Relaxed structures from a DFT study of a neutral Bi atom on Si's site in H-covered Si(001)-2×1, strained by −3.0% in its plane

They can include metastable forms, forms that only their symmetry keeps from distorting, and reference structures, such as a clean host or a free molecule. Many lattices were held, and may come from another functional. Learned potentials proposed many of the starting structures, and made any amorphous part.

A slab (1 Bi, 48 H and 223 Si atoms, net moment 1 μB), relaxed in r2SCAN+rVV10 with the first 64 atoms held:
272
Lattice="14.9135 0 0 0 14.9135 0 0 0 32.5" pbc="T T F"
H 1.111 1.864 6
H 2.618 1.864 6
H 4.839 1.864 6
H 6.346 1.864 6
H 8.568 1.864 6
H 10.074 1.864 6
H 12.296 1.864 6
H 13.803 1.864 6
H 1.111 5.593 6
H 2.618 5.593 6
H 4.839 5.593 6
H 6.346 5.593 6
H 8.568 5.593 6
H 10.074 5.593 6
H 12.296 5.593 6
H 13.803 5.593 6
H 1.111 9.321 6
H 2.618 9.321 6
H 4.839 9.321 6
H 6.346 9.321 6
H 8.568 9.321 6
H 10.074 9.321 6
H 12.296 9.321 6
H 13.803 9.321 6
H 1.111 13.049 6
H 2.618 13.049 6
H 4.839 13.049 6
H 6.346 13.049 6
H 8.568 13.049 6
H 10.074 13.049 6
H 12.296 13.049 6
H 13.803 13.049 6
Si 0 1.864 6.993
Si 3.728 1.864 6.993
Si 7.457 1.864 6.993
Si 11.185 1.864 6.993
Si 0 5.593 6.993
Si 3.728 5.593 6.993
Si 7.457 5.593 6.993
Si 11.185 5.593 6.993
Si 0 9.321 6.993
Si 3.728 9.321 6.993
Si 7.457 9.321 6.993
Si 11.185 9.321 6.993
Si 0 13.049 6.993
Si 3.728 13.049 6.993
Si 7.457 13.049 6.993
Si 11.185 13.049 6.993
Si 0 0 8.38
Si 3.728 0 8.38
Si 7.457 0 8.38
Si 11.185 0 8.38
Si 0 3.728 8.38
Si 3.728 3.728 8.38
Si 7.457 3.728 8.38
Si 11.185 3.728 8.38
Si 0 7.457 8.38
Si 3.728 7.457 8.38
Si 7.457 7.457 8.38
Si 11.185 7.457 8.38
Si 0 11.185 8.38
Si 3.728 11.185 8.38
Si 7.457 11.185 8.38
Si 11.185 11.185 8.38
Si 1.865 0.002 9.76
Si 5.592 -0.001 9.769
Si 9.322 0 9.762
Si 13.049 0 9.769
Si 1.864 3.728 9.762
Si 5.592 3.728 9.769
Si 9.321 3.728 9.762
Si 13.049 3.728 9.769
Si 1.865 7.457 9.762
Si 5.591 7.457 9.768
Si 9.322 7.457 9.762
Si 13.049 7.457 9.769
Si 1.864 11.183 9.76
Si 5.592 11.185 9.769
Si 9.321 11.185 9.762
Si 13.049 11.186 9.769
Si 1.864 1.865 11.146
Si 9.321 1.865 11.147
Si 1.864 5.592 11.145
Si 9.321 5.593 11.147
Si 1.864 9.32 11.146
Si 9.321 9.321 11.147
Si 1.864 13.049 11.138
Si 9.32 13.049 11.146
Si 5.59 1.864 11.158
Si 13.05 1.864 11.159
Si 5.59 5.593 11.158
Si 13.049 5.592 11.158
Si 5.59 9.32 11.158
Si 13.049 9.321 11.159
Si 5.59 13.049 11.158
Si 13.049 13.05 11.159
Si 0.007 1.865 12.54
Si 3.72 1.864 12.541
Si 7.462 1.863 12.539
Si 11.178 1.863 12.54
Si 0.007 5.594 12.539
Si 3.719 5.592 12.54
Si 7.461 5.594 12.538
Si 11.178 5.592 12.54
Si 0.007 9.32 12.54
Si 3.719 9.32 12.541
Si 7.462 9.321 12.539
Si 11.178 9.321 12.54
Si 3.715 13.049 12.535
Si 7.462 13.05 12.538
Si 11.177 13.049 12.539
Si 0.011 13.051 12.534
Si 7.464 -0.001 13.926
Si 11.172 -0.001 13.927
Si 0.01 3.73 13.928
Si 3.711 3.729 13.929
Si 7.463 3.729 13.924
Si 11.171 3.727 13.926
Si 0.012 7.456 13.929
Si 3.712 7.455 13.929
Si 7.464 7.457 13.926
Si 11.174 7.456 13.926
Si 0.016 11.189 13.922
Si 3.708 11.187 13.923
Si 7.464 11.186 13.926
Si 11.171 11.185 13.926
Si 0.014 14.912 13.925
Si 3.707 14.91 13.925
Si 1.861 0.003 15.343
Si 1.86 3.729 15.341
Si 5.588 3.729 15.291
Si 9.316 3.725 15.332
Si 13.047 3.727 15.291
Si 1.861 7.456 15.343
Si 5.588 7.457 15.292
Si 9.319 7.458 15.332
Si 13.049 7.455 15.292
Si 1.861 11.183 15.341
Si 5.583 11.192 15.284
Si 9.317 11.185 15.335
Si 13.054 11.191 15.282
Si 5.583 14.906 15.284
Si 9.317 14.912 15.335
Si 13.052 14.905 15.286
Si 1.861 1.869 16.742
Si 5.575 1.857 16.658
Si 9.317 1.864 16.732
Si 13.059 1.855 16.659
Si 1.862 5.592 16.74
Si 5.586 5.593 16.673
Si 9.318 5.592 16.726
Si 13.05 5.59 16.672
Si 1.862 9.318 16.741
Si 5.577 9.33 16.659
Si 9.32 9.319 16.732
Si 13.061 9.328 16.658
Si 1.862 13.049 16.734
Si 5.586 13.049 16.672
Si 9.318 13.048 16.734
Si 13.05 13.047 16.672
Si 7.406 1.844 18.071
Si 11.227 1.848 18.071
Si 3.759 1.87 18.099
Si 14.877 1.864 18.098
Si 3.759 5.595 18.1
Si 7.426 5.589 18.086
Si 11.21 5.596 18.086
Si 14.877 5.589 18.099
Si 3.759 9.322 18.098
Si 7.409 9.337 18.07
Si 11.23 9.341 18.072
Si 14.877 9.316 18.098
Si 7.42 13.047 18.09
Si 14.88 13.046 18.093
Si 3.755 13.052 18.094
Si 11.216 13.05 18.089
Si 11.274 3.716 19.448
Si 7.363 7.469 19.447
Si 3.769 0.003 19.485
Si 11.233 0 19.48
Si 3.778 3.734 19.493
Si 7.366 3.709 19.45
Si 14.86 3.728 19.49
Si 14.86 7.45 19.492
Si 3.776 7.457 19.491
Si 11.272 7.475 19.451
Si 3.77 11.188 19.483
Si 7.402 11.184 19.48
Si 11.232 11.189 19.481
Si 14.867 11.182 19.483
Si 7.404 14.908 19.481
Si 14.866 14.91 19.482
Si 9.321 3.521 20.635
Si 9.315 7.664 20.635
Si 1.86 0 20.785
Si 1.862 3.724 20.783
Si 1.861 7.46 20.785
Si 1.862 11.184 20.784
Si 9.317 11.208 20.774
Si 9.318 14.889 20.774
Si 5.593 3.73 20.981
Si 13.045 3.73 20.977
Si 5.592 7.455 20.978
Si 13.045 7.455 20.98
Si 5.587 11.189 20.956
Si 13.049 11.187 20.955
Si 5.588 14.911 20.957
Si 13.049 14.91 20.956
Si 1.859 1.863 22.144
Si 1.862 5.591 22.131
Si 1.86 9.322 22.144
Si 1.859 13.048 22.142
Si 9.316 13.048 22.147
Si 9.318 1.812 22.156
Bi 9.318 5.593 22.189
Si 9.314 9.372 22.158
Si 5.582 1.857 22.383
Si 13.052 1.857 22.38
Si 5.577 5.594 22.413
Si 13.06 5.59 22.412
Si 5.582 9.328 22.381
Si 13.052 9.328 22.381
Si 5.584 13.05 22.379
Si 13.05 13.048 22.377
Si 0.092 1.864 23.66
Si 3.627 1.859 23.659
Si 7.541 1.862 23.656
Si 11.096 1.856 23.656
Si 0.113 5.594 23.657
Si 3.61 5.589 23.658
Si 0.093 9.324 23.66
Si 3.628 9.32 23.658
Si 7.537 9.329 23.658
Si 11.093 9.323 23.654
Si 0.09 13.05 23.656
Si 3.628 13.047 23.654
Si 11.092 13.045 23.651
Si 7.542 13.054 23.653
Si 7.358 5.597 23.946
Si 11.28 5.588 23.945
Si 0.663 -0.001 24.923
Si 8.125 -0.001 24.92
Si 0.665 3.727 24.925
Si 3.056 3.722 24.925
Si 0.666 7.46 24.925
Si 3.057 7.457 24.923
Si 0.665 11.188 24.923
Si 3.056 11.185 24.922
Si 8.12 11.193 24.92
Si 10.51 11.187 24.918
Si 3.055 14.908 24.922
Si 10.516 14.906 24.919
Si 8.119 3.671 25.005
Si 10.521 3.665 25.007
Si 8.117 7.521 25.008
Si 10.52 7.515 25.004
H 0.081 0.001 26.296
H 7.544 0.012 26.294
H 11.098 0 26.293
H 0.079 3.737 26.297
H 3.641 3.727 26.298
H 3.643 7.448 26.295
H 0.081 7.454 26.297
H 0.084 11.188 26.298
H 3.639 11.184 26.295
H 7.54 11.185 26.295
H 11.093 11.174 26.292
H 3.637 14.908 26.296
H 7.59 3.544 26.395
H 11.051 3.537 26.396
H 7.589 7.647 26.398
H 11.05 7.642 26.394

A slab (1 Bi, 48 H and 223 Si atoms, net moment 1 μB), relaxed in r2SCAN+rVV10 with the first 64 atoms held:
272
Lattice="14.9135 0 0 0 14.9135 0 0 0 32.5" pbc="T T F"
H 1.111 1.864 6
H 2.618 1.864 6
H 4.839 1.864 6
H 6.346 1.864 6
H 8.568 1.864 6
H 10.074 1.864 6
H 12.296 1.864 6
H 13.803 1.864 6
H 1.111 5.593 6
H 2.618 5.593 6
H 4.839 5.593 6
H 6.346 5.593 6
H 8.568 5.593 6
H 10.074 5.593 6
H 12.296 5.593 6
H 13.803 5.593 6
H 1.111 9.321 6
H 2.618 9.321 6
H 4.839 9.321 6
H 6.346 9.321 6
H 8.568 9.321 6
H 10.074 9.321 6
H 12.296 9.321 6
H 13.803 9.321 6
H 1.111 13.049 6
H 2.618 13.049 6
H 4.839 13.049 6
H 6.346 13.049 6
H 8.568 13.049 6
H 10.074 13.049 6
H 12.296 13.049 6
H 13.803 13.049 6
Si 0 1.864 6.993
Si 3.728 1.864 6.993
Si 7.457 1.864 6.993
Si 11.185 1.864 6.993
Si 0 5.593 6.993
Si 3.728 5.593 6.993
Si 7.457 5.593 6.993
Si 11.185 5.593 6.993
Si 0 9.321 6.993
Si 3.728 9.321 6.993
Si 7.457 9.321 6.993
Si 11.185 9.321 6.993
Si 0 13.049 6.993
Si 3.728 13.049 6.993
Si 7.457 13.049 6.993
Si 11.185 13.049 6.993
Si 0 0 8.38
Si 3.728 0 8.38
Si 7.457 0 8.38
Si 11.185 0 8.38
Si 0 3.728 8.38
Si 3.728 3.728 8.38
Si 7.457 3.728 8.38
Si 11.185 3.728 8.38
Si 0 7.457 8.38
Si 3.728 7.457 8.38
Si 7.457 7.457 8.38
Si 11.185 7.457 8.38
Si 0 11.185 8.38
Si 3.728 11.185 8.38
Si 7.457 11.185 8.38
Si 11.185 11.185 8.38
Si 1.865 0.001 9.762
Si 5.592 0 9.766
Si 9.322 -0.001 9.762
Si 13.048 0 9.762
Si 1.864 3.728 9.763
Si 5.592 3.727 9.769
Si 9.321 3.727 9.763
Si 13.049 3.728 9.768
Si 1.865 7.457 9.763
Si 5.592 7.457 9.768
Si 9.322 7.456 9.763
Si 13.049 7.457 9.768
Si 1.864 11.187 9.763
Si 5.592 11.187 9.769
Si 9.321 11.186 9.763
Si 13.049 11.186 9.769
Si 1.865 1.864 11.148
Si 9.322 1.862 11.148
Si 1.864 5.592 11.147
Si 9.322 5.592 11.147
Si 1.864 9.322 11.147
Si 9.321 9.321 11.148
Si 9.321 13.05 11.148
Si 1.864 13.052 11.149
Si 5.593 1.862 11.158
Si 13.049 1.859 11.153
Si 5.592 5.592 11.158
Si 13.049 5.593 11.157
Si 5.591 9.321 11.157
Si 13.049 9.321 11.157
Si 5.592 13.052 11.158
Si 13.049 13.054 11.153
Si 0.003 1.859 12.537
Si 3.723 1.86 12.541
Si 7.462 1.861 12.54
Si 11.182 1.857 12.537
Si 0.005 5.593 12.539
Si 3.722 5.591 12.539
Si 7.463 5.591 12.538
Si 11.179 5.592 12.541
Si 0.005 9.322 12.539
Si 3.721 9.322 12.54
Si 7.461 9.322 12.538
Si 11.179 9.32 12.54
Si 0.002 13.057 12.537
Si 3.723 13.053 12.541
Si 7.461 13.053 12.54
Si 11.182 13.055 12.537
Si 0.012 0.001 13.933
Si 3.719 0 13.934
Si 7.466 0 13.933
Si 11.172 -0.001 13.934
Si 0.003 3.723 13.918
Si 3.717 3.725 13.923
Si 7.467 3.726 13.924
Si 11.182 3.721 13.918
Si 0.009 7.458 13.927
Si 3.713 7.456 13.924
Si 7.467 7.457 13.923
Si 11.175 7.456 13.928
Si 0.001 11.192 13.918
Si 3.715 11.188 13.924
Si 7.464 11.188 13.923
Si 11.18 11.191 13.917
Si 1.866 0.001 15.344
Si 5.593 0 15.304
Si 9.317 -0.001 15.345
Si 13.049 0 15.298
Si 1.856 3.714 15.319
Si 5.592 3.723 15.292
Si 9.329 3.713 15.321
Si 13.049 3.728 15.295
Si 1.863 7.457 15.336
Si 5.59 7.457 15.288
Si 9.318 7.456 15.335
Si 13.049 7.457 15.298
Si 1.854 11.202 15.32
Si 5.59 11.191 15.292
Si 9.326 11.199 15.318
Si 13.047 11.186 15.295
Si 1.869 1.868 16.74
Si 5.592 1.867 16.685
Si 9.317 1.865 16.74
Si 13.049 1.866 16.678
Si 1.844 5.575 16.711
Si 5.591 5.592 16.667
Si 9.339 5.574 16.711
Si 13.049 5.592 16.678
Si 1.842 9.34 16.711
Si 5.59 9.322 16.667
Si 9.337 9.338 16.71
Si 13.046 9.322 16.678
Si 1.867 13.049 16.74
Si 5.591 13.047 16.685
Si 9.315 13.045 16.74
Si 13.048 13.048 16.677
Si 3.762 1.868 18.107
Si 7.423 1.862 18.106
Si 11.213 1.865 18.094
Si 14.885 1.866 18.093
Si 3.74 5.549 18.057
Si 7.443 5.542 18.055
Si 11.214 5.591 18.096
Si 14.884 5.59 18.096
Si 11.211 9.321 18.096
Si 14.881 9.323 18.096
Si 3.739 9.372 18.055
Si 7.442 9.364 18.057
Si 7.421 13.045 18.107
Si 11.212 13.047 18.093
Si 14.883 13.047 18.093
Si 3.76 13.052 18.106
Si 3.572 7.462 19.327
Si 7.612 7.452 19.327
Si 3.777 0.003 19.498
Si 11.224 -0.001 19.478
Si 14.874 -0.001 19.477
Si 3.771 3.729 19.505
Si 7.413 3.723 19.503
Si 11.231 3.729 19.484
Si 14.867 3.728 19.485
Si 11.244 7.456 19.487
Si 14.853 7.456 19.485
Si 3.77 11.191 19.504
Si 7.411 11.184 19.505
Si 11.229 11.184 19.483
Si 14.865 11.184 19.485
Si 7.406 14.91 19.497
Si 1.862 0.002 20.79
Si 9.32 -0.001 20.79
Si 1.857 3.726 20.795
Si 9.327 3.723 20.793
Si 1.823 7.459 20.816
Si 9.36 7.453 20.818
Si 1.856 11.19 20.795
Si 9.326 11.187 20.794
Si 13.049 -0.001 20.938
Si 5.592 0.001 20.982
Si 5.593 3.691 20.984
Si 13.049 3.729 20.958
Bi 5.592 7.457 21.002
Si 13.049 7.456 20.961
Si 5.59 11.223 20.983
Si 13.047 11.184 20.957
Si 1.861 1.864 22.152
Si 9.321 1.861 22.151
Si 1.868 5.583 22.162
Si 9.315 5.577 22.164
Si 1.868 9.335 22.163
Si 9.314 9.331 22.162
Si 9.32 13.05 22.151
Si 1.86 13.053 22.152
Si 5.592 1.848 22.418
Si 13.048 1.855 22.359
Si 13.049 5.593 22.375
Si 13.047 9.319 22.374
Si 5.59 13.066 22.417
Si 13.048 13.058 22.359
Si 5.592 5.376 22.599
Si 5.592 9.538 22.599
Si 0.077 1.858 23.647
Si 11.106 1.853 23.645
Si 0.076 13.06 23.647
Si 11.104 13.055 23.644
Si 3.619 1.867 23.679
Si 7.565 1.867 23.679
Si 0.085 5.593 23.663
Si 3.585 5.56 23.742
Si 7.6 5.559 23.744
Si 11.101 5.585 23.664
Si 0.083 9.326 23.663
Si 11.098 9.32 23.661
Si 3.584 9.353 23.743
Si 7.599 9.353 23.743
Si 3.617 13.046 23.679
Si 7.563 13.047 23.678
Si 0.648 0.002 24.923
Si 3.039 0 24.934
Si 8.144 -0.001 24.934
Si 0.605 3.715 24.933
Si 10.58 3.708 24.935
Si 0.645 7.46 24.933
Si 10.538 7.453 24.932
Si 0.604 11.203 24.934
Si 10.578 11.198 24.932
Si 10.535 14.91 24.92
Si 2.99 3.692 24.982
Si 8.195 3.691 24.984
Si 3.04 7.457 24.972
Si 8.144 7.456 24.972
Si 2.989 11.221 24.983
Si 8.193 11.221 24.983
H 0.057 0.004 26.293
H 7.571 0.002 26.311
H 11.196 3.703 26.293
H 14.902 3.715 26.292
H 0.052 7.461 26.303
H 11.131 7.453 26.302
H 11.195 11.199 26.29
H 14.901 11.207 26.293
H 3.614 14.912 26.311
H 11.127 14.909 26.29
H 3.566 3.681 26.358
H 7.619 3.683 26.36
H 3.605 7.455 26.351
H 7.579 7.457 26.352
H 3.564 11.23 26.359
H 7.618 11.232 26.359

A slab (1 Bi, 48 H and 223 Si atoms, net moment 1 μB), relaxed in r2SCAN+rVV10 with the first 64 atoms held:
272
Lattice="14.9135 0 0 0 14.9135 0 0 0 32.5" pbc="T T F"
H 1.111 1.864 6
H 2.618 1.864 6
H 4.839 1.864 6
H 6.346 1.864 6
H 8.568 1.864 6
H 10.074 1.864 6
H 12.296 1.864 6
H 13.803 1.864 6
H 1.111 5.593 6
H 2.618 5.593 6
H 4.839 5.593 6
H 6.346 5.593 6
H 8.568 5.593 6
H 10.074 5.593 6
H 12.296 5.593 6
H 13.803 5.593 6
H 1.111 9.321 6
H 2.618 9.321 6
H 4.839 9.321 6
H 6.346 9.321 6
H 8.568 9.321 6
H 10.074 9.321 6
H 12.296 9.321 6
H 13.803 9.321 6
H 1.111 13.049 6
H 2.618 13.049 6
H 4.839 13.049 6
H 6.346 13.049 6
H 8.568 13.049 6
H 10.074 13.049 6
H 12.296 13.049 6
H 13.803 13.049 6
Si 0 1.864 6.993
Si 3.728 1.864 6.993
Si 7.457 1.864 6.993
Si 11.185 1.864 6.993
Si 0 5.593 6.993
Si 3.728 5.593 6.993
Si 7.457 5.593 6.993
Si 11.185 5.593 6.993
Si 0 9.321 6.993
Si 3.728 9.321 6.993
Si 7.457 9.321 6.993
Si 11.185 9.321 6.993
Si 0 13.049 6.993
Si 3.728 13.049 6.993
Si 7.457 13.049 6.993
Si 11.185 13.049 6.993
Si 0 0 8.38
Si 3.728 0 8.38
Si 7.457 0 8.38
Si 11.185 0 8.38
Si 0 3.728 8.38
Si 3.728 3.728 8.38
Si 7.457 3.728 8.38
Si 11.185 3.728 8.38
Si 0 7.457 8.38
Si 3.728 7.457 8.38
Si 7.457 7.457 8.38
Si 11.185 7.457 8.38
Si 0 11.185 8.38
Si 3.728 11.185 8.38
Si 7.457 11.185 8.38
Si 11.185 11.185 8.38
Si 1.865 0 9.756
Si 5.592 0 9.768
Si 9.322 0 9.761
Si 13.048 0 9.768
Si 1.864 3.728 9.762
Si 5.592 3.728 9.769
Si 9.321 3.728 9.763
Si 13.049 3.727 9.769
Si 1.865 7.457 9.761
Si 5.592 7.457 9.769
Si 9.322 7.457 9.763
Si 13.048 7.457 9.769
Si 1.864 11.185 9.762
Si 5.592 11.186 9.769
Si 9.321 11.186 9.763
Si 13.049 11.186 9.769
Si 1.864 1.86 11.141
Si 9.321 1.863 11.147
Si 1.864 5.593 11.145
Si 9.321 5.592 11.147
Si 1.864 9.32 11.145
Si 9.321 9.321 11.147
Si 1.864 13.053 11.141
Si 9.321 13.051 11.147
Si 5.592 1.864 11.159
Si 13.049 1.863 11.159
Si 5.59 5.592 11.158
Si 13.049 5.592 11.159
Si 5.59 9.321 11.158
Si 13.049 9.321 11.159
Si 13.048 13.05 11.16
Si 5.592 13.051 11.159
Si 0.01 1.858 12.536
Si 3.718 1.858 12.536
Si 7.464 1.862 12.54
Si 11.177 1.861 12.542
Si 0.007 5.593 12.539
Si 3.719 5.593 12.54
Si 7.462 5.592 12.539
Si 11.178 5.591 12.541
Si 0.007 9.321 12.539
Si 3.72 9.32 12.54
Si 7.462 9.322 12.539
Si 11.178 9.321 12.54
Si 0.009 13.056 12.535
Si 3.717 13.054 12.536
Si 7.463 13.053 12.54
Si 11.176 13.051 12.542
Si 0.009 0 13.931
Si 3.715 0 13.931
Si 7.467 0.001 13.931
Si 11.171 -0.001 13.932
Si 0.019 3.723 13.917
Si 3.706 3.722 13.918
Si 7.467 3.728 13.925
Si 11.171 3.726 13.926
Si 0.012 7.457 13.927
Si 3.711 7.456 13.928
Si 7.462 7.457 13.924
Si 11.176 7.456 13.926
Si 0.018 11.191 13.917
Si 3.704 11.191 13.918
Si 7.464 11.187 13.924
Si 11.169 11.186 13.926
Si 1.862 0 15.342
Si 5.591 0 15.298
Si 9.318 0 15.343
Si 13.046 -0.001 15.299
Si 1.862 3.727 15.34
Si 5.581 3.713 15.276
Si 9.319 3.726 15.338
Si 13.058 3.713 15.276
Si 1.861 7.457 15.343
Si 5.588 7.457 15.293
Si 9.318 7.457 15.33
Si 13.049 7.456 15.293
Si 1.86 11.187 15.34
Si 5.579 11.201 15.276
Si 9.316 11.188 15.338
Si 13.056 11.2 15.275
Si 5.568 5.575 16.65
Si 13.069 9.339 16.65
Si 1.862 1.864 16.74
Si 5.588 1.865 16.678
Si 9.318 1.866 16.741
Si 13.048 1.864 16.678
Si 1.863 5.591 16.74
Si 9.319 5.597 16.731
Si 13.071 5.574 16.65
Si 1.86 9.322 16.74
Si 5.566 9.34 16.65
Si 9.317 9.317 16.731
Si 1.86 13.049 16.74
Si 5.587 13.05 16.678
Si 9.317 13.048 16.741
Si 13.046 13.048 16.678
Si 3.757 1.865 18.099
Si 7.422 1.863 18.098
Si 11.213 1.865 18.098
Si 14.879 1.861 18.098
Si 3.758 5.592 18.1
Si 7.401 5.55 18.057
Si 11.237 5.553 18.057
Si 14.881 5.586 18.099
Si 3.755 9.328 18.099
Si 14.878 9.322 18.099
Si 7.399 9.36 18.057
Si 11.234 9.364 18.056
Si 7.42 13.048 18.098
Si 14.878 13.048 18.098
Si 3.755 13.053 18.099
Si 11.212 13.051 18.098
Si 7.178 7.455 19.343
Si 11.458 7.459 19.341
Si 3.77 0.002 19.491
Si 11.228 0.001 19.489
Si 3.77 3.729 19.488
Si 7.397 3.723 19.495
Si 11.238 3.726 19.495
Si 14.868 3.724 19.488
Si 3.754 7.461 19.487
Si 14.881 7.454 19.486
Si 3.767 11.19 19.488
Si 7.396 11.187 19.495
Si 11.236 11.19 19.495
Si 14.865 11.185 19.488
Si 7.403 14.912 19.488
Si 14.862 14.911 19.489
Si 1.858 0 20.789
Si 9.315 0 20.784
Si 1.862 3.726 20.789
Si 9.317 3.682 20.781
Si 1.86 7.457 20.795
Bi 9.318 7.457 20.787
Si 1.859 11.188 20.79
Si 9.315 11.23 20.782
Si 5.588 0 20.967
Si 13.044 0 20.966
Si 5.582 3.721 20.97
Si 13.054 3.72 20.969
Si 5.542 7.459 20.997
Si 13.093 7.455 20.996
Si 5.58 11.193 20.97
Si 13.051 11.192 20.969
Si 1.86 1.863 22.148
Si 1.861 5.589 22.146
Si 1.858 9.324 22.146
Si 1.857 13.051 22.148
Si 9.314 1.842 22.157
Si 9.314 13.071 22.157
Si 9.317 5.384 22.318
Si 9.315 9.529 22.319
Si 5.586 1.861 22.391
Si 13.046 1.86 22.391
Si 5.584 5.577 22.397
Si 13.05 5.575 22.398
Si 5.584 9.338 22.4
Si 13.049 9.336 22.397
Si 5.584 13.053 22.392
Si 13.044 13.052 22.391
Si 0.092 1.864 23.663
Si 3.628 1.861 23.663
Si 7.544 1.865 23.668
Si 11.087 1.86 23.665
Si 0.098 5.591 23.665
Si 3.624 5.588 23.665
Si 7.503 5.563 23.745
Si 11.131 5.557 23.745
Si 0.095 9.324 23.666
Si 3.621 9.322 23.666
Si 7.502 9.355 23.748
Si 11.13 9.35 23.745
Si 3.625 13.049 23.662
Si 11.086 13.047 23.666
Si 0.089 13.052 23.664
Si 7.543 13.052 23.667
Si 0.663 0.001 24.93
Si 8.12 0.001 24.931
Si 0.666 3.726 24.931
Si 3.057 3.723 24.931
Si 0.663 7.458 24.929
Si 3.055 7.455 24.928
Si 8.121 7.458 24.947
Si 10.512 7.453 24.946
Si 0.661 11.19 24.93
Si 3.052 11.187 24.931
Si 3.055 14.912 24.929
Si 10.512 14.911 24.929
Si 8.115 3.694 24.991
Si 10.518 3.689 24.99
Si 8.115 11.224 24.991
Si 10.519 11.219 24.991
H 0.081 0.004 26.304
H 7.54 0.002 26.306
H 0.082 3.731 26.304
H 3.641 3.724 26.304
H 0.081 7.458 26.303
H 3.638 7.454 26.302
H 7.566 7.458 26.332
H 11.069 7.452 26.33
H 0.078 11.188 26.304
H 3.636 11.183 26.304
H 3.638 14.91 26.302
H 11.094 14.911 26.303
H 7.545 3.64 26.369
H 11.089 3.628 26.367
H 7.546 11.285 26.369
H 11.089 11.275 26.369
